Task: estimate the r2SCAN meta-GGA result for InMgNiRu [F-43m].
Answer: number of 5p electrons per indium atom in filled states 2.5 and normalized first moment of the occupied In 5p projected density of states about EF -3.20 eV

Q: What does r2SCAN+U give for Cl8CuLi6 [I4/mmm]?
A: The number of 3d electrons per copper atom in filled states is 9.3, the DOS-weighted average of E − E_VBM over occupied Cu 3d states is -3.50 eV, the number of 3p electrons per chlorine atom in filled states is 5.7 and the DOS-weighted average of E − E_VBM over occupied Cl 3p states is -1.99 eV.

Q: What does r2SCAN+rVV10 give for Ba2Mg2OSb2 [P63/mmc]?
A: The number of 2p electrons per oxygen atom in filled states is 5.4 and the DOS-weighted average of E − E_VBM over occupied O 2p states is -3.15 eV.

Q: What does r2SCAN+rVV10 give for MgSe [P42/mnm]?
A: The number of 4p electrons per selenium atom in filled states is 5.4 and the DOS-weighted average of E − E_VBM over occupied Se 4p states is -1.44 eV.

Q: What does r2SCAN meta-GGA give for Eu2Li3N4Nb [C2/c]?
A: The number of 2p electrons per nitrogen atom in filled states is 4.2 and the DOS-weighted average of E − E_VBM over occupied N 2p states is -3.82 eV.

Q: What does r2SCAN+rVV10 give for C7H10NO6P [P-1]?
A: The number of 2p electrons per carbon atom in filled states is 2.7, the DOS-weighted average of E − E_VBM over occupied C 2p states is -4.22 eV, the number of 1s electrons per hydrogen atom in filled states is 0.5, the DOS-weighted average of E − E_VBM over occupied H 1s states is -6.10 eV, the number of 3p electrons per phosphorus atom in filled states is 1.1 and the DOS-weighted average of E − E_VBM over occupied P 3p states is -5.35 eV.

Task: estimate the r2SCAN meta-GGA result for Ag5CeRa2S6 [C2/m].
Answer: number of 4d electrons per silver atom in filled states 9.8, DOS-weighted average of E − E_VBM over occupied Ag 4d states -4.42 eV, number of 5d electrons per cerium atom in filled states 1.8, number of 4f electrons per cerium atom in filled states 1.3, DOS-weighted average of E − E_VBM over occupied Ce 4f states -0.24 eV and number of 3p electrons per sulfur atom in filled states 5.0

Q: What does r2SCAN+rVV10 give for Ba3S7Sb2 [C2/c]?
A: The number of 5p electrons per barium atom in filled states is 6.0, the DOS-weighted average of E − E_VBM over occupied Ba 5p states is -11.85 eV, the number of 5s electrons per antimony atom in filled states is 1.8, the DOS-weighted average of E − E_VBM over occupied Sb 5s states is -8.12 eV, the number of 5p electrons per antimony atom in filled states is 2.6 and the number of 3p electrons per sulfur atom in filled states is 4.9.

Task: estimate the r2SCAN+rVV10 result for CuPtTe4 [P2/m].
Answer: number of 5p electrons per tellurium atom in filled states 4.2 and normalized first moment of the occupied Te 5p projected density of states about EF -3.55 eV

Task: estimate the r2SCAN meta-GGA result for BaAuZn2P [I4mm].
Answer: number of 3p electrons per phosphorus atom in filled states 4.7 and normalized first moment of the occupied P 3p projected density of states about EF -3.13 eV

Task: estimate the r2SCAN meta-GGA result for K3Mg2NaPb2 [Pm].
Answer: number of 3p electrons per potassium atom in filled states 6.0, normalized first moment of the occupied K 3p projected density of states about EF -15.22 eV, number of 6s electrons per lead atom in filled states 1.8, normalized first moment of the occupied Pb 6s projected density of states about EF -8.11 eV, number of 6p electrons per lead atom in filled states 4.0 and normalized first moment of the occupied Pb 6p projected density of states about EF -0.98 eV

Task: estimate the r2SCAN meta-GGA result for Ca2Ga5Pd [Cmcm].
Answer: number of 4d electrons per palladium atom in filled states 9.5, normalized first moment of the occupied Pd 4d projected density of states about EF -3.06 eV, number of 4s electrons per gallium atom in filled states 1.2, normalized first moment of the occupied Ga 4s projected density of states about EF -6.31 eV, number of 4p electrons per gallium atom in filled states 2.3 and normalized first moment of the occupied Ga 4p projected density of states about EF -3.23 eV

Task: estimate the r2SCAN+rVV10 result for C10H8Cl2CoN2 [P-1].
Answer: number of 2p electrons per nitrogen atom in filled states 3.4, DOS-weighted average of E − E_VBM over occupied N 2p states -5.29 eV, number of 1s electrons per hydrogen atom in filled states 0.7, DOS-weighted average of E − E_VBM over occupied H 1s states -6.55 eV, number of 3d electrons per cobalt atom in filled states 7.3 and DOS-weighted average of E − E_VBM over occupied Co 3d states -2.22 eV

Task: estimate the r2SCAN+rVV10 result for C7H3O2N2Cl [P-1].
Answer: number of 2p electrons per carbon atom in filled states 2.6, DOS-weighted average of E − E_VBM over occupied C 2p states -4.56 eV, number of 1s electrons per hydrogen atom in filled states 0.7, DOS-weighted average of E − E_VBM over occupied H 1s states -5.38 eV, number of 2p electrons per oxygen atom in filled states 4.3 and DOS-weighted average of E − E_VBM over occupied O 2p states -3.37 eV

Task: estimate the r2SCAN meta-GGA result for Ni6GeSi [P4/mmm].
Answer: number of 3d electrons per nickel atom in filled states 8.9, normalized first moment of the occupied Ni 3d projected density of states about EF -2.09 eV, number of 4s electrons per germanium atom in filled states 1.5, normalized first moment of the occupied Ge 4s projected density of states about EF -9.81 eV, number of 4p electrons per germanium atom in filled states 3.0 and normalized first moment of the occupied Ge 4p projected density of states about EF -5.00 eV

Q: What does r2SCAN+U give for ponomarevite (Cl10Cu4K4O)?
A: The number of 3p electrons per chlorine atom in filled states is 5.6 and the DOS-weighted average of E − E_VBM over occupied Cl 3p states is -1.77 eV.

Q: What does r2SCAN+rVV10 give for Ge2InSe3Y6 [C2/m]?
A: The number of 4s electrons per germanium atom in filled states is 1.4, the normalized first moment of the occupied Ge 4s projected density of states about EF is -8.09 eV, the number of 4p electrons per germanium atom in filled states is 3.2, the normalized first moment of the occupied Ge 4p projected density of states about EF is -1.68 eV, the number of 4p electrons per selenium atom in filled states is 4.6 and the normalized first moment of the occupied Se 4p projected density of states about EF is -4.38 eV.

Task: estimate the r2SCAN meta-GGA result for B10Ba2O17 [P-1].
Answer: number of 5p electrons per barium atom in filled states 5.9, DOS-weighted average of E − E_VBM over occupied Ba 5p states -10.17 eV, number of 2p electrons per boron atom in filled states 1.1, DOS-weighted average of E − E_VBM over occupied B 2p states -5.35 eV, number of 2p electrons per oxygen atom in filled states 5.0 and DOS-weighted average of E − E_VBM over occupied O 2p states -3.17 eV

Q: What does r2SCAN meta-GGA give for LaMn4Si4Y3 [P4mm]?
A: The number of 5d electrons per lanthanum atom in filled states is 2.4, the normalized first moment of the occupied La 5d projected density of states about EF is -2.19 eV, the number of 4f electrons per lanthanum atom in filled states is 0.2, the normalized first moment of the occupied La 4f projected density of states about EF is -1.74 eV, the number of 4d electrons per yttrium atom in filled states is 2.1 and the normalized first moment of the occupied Y 4d projected density of states about EF is -2.19 eV.

Task: estimate the r2SCAN meta-GGA result for BRu6Ta2 [Fm-3m].
Answer: number of 5d electrons per tantalum atom in filled states 3.7, normalized first moment of the occupied Ta 5d projected density of states about EF -2.70 eV, number of 4d electrons per ruthenium atom in filled states 7.2, normalized first moment of the occupied Ru 4d projected density of states about EF -2.73 eV, number of 2p electrons per boron atom in filled states 2.4 and normalized first moment of the occupied B 2p projected density of states about EF -4.71 eV

Task: estimate the r2SCAN meta-GGA result for Rh3Sm7 [P63mc].
Answer: number of 5d electrons per samarium atom in filled states 2.1, normalized first moment of the occupied Sm 5d projected density of states about EF -1.74 eV, number of 4d electrons per rhodium atom in filled states 8.4 and normalized first moment of the occupied Rh 4d projected density of states about EF -2.63 eV

Task: estimate the r2SCAN meta-GGA result for AuS5Sc7 [Cmcm].
Answer: number of 5d electrons per gold atom in filled states 9.5, normalized first moment of the occupied Au 5d projected density of states about EF -5.14 eV, number of 3d electrons per scandium atom in filled states 2.0, normalized first moment of the occupied Sc 3d projected density of states about EF -2.98 eV, number of 3p electrons per sulfur atom in filled states 4.8 and normalized first moment of the occupied S 3p projected density of states about EF -5.61 eV

Task: estimate the r2SCAN meta-GGA result for La2Mo3O12 [P-421m].
Answer: number of 5d electrons per lanthanum atom in filled states 1.0, DOS-weighted average of E − E_VBM over occupied La 5d states -2.46 eV, number of 4f electrons per lanthanum atom in filled states 0.2, DOS-weighted average of E − E_VBM over occupied La 4f states -1.49 eV, number of 4d electrons per molybdenum atom in filled states 3.4 and DOS-weighted average of E − E_VBM over occupied Mo 4d states -3.32 eV

Q: What does r2SCAN meta-GGA give for AgGe2Y2 [C2/m]?
A: The number of 4p electrons per germanium atom in filled states is 3.2 and the normalized first moment of the occupied Ge 4p projected density of states about EF is -2.89 eV.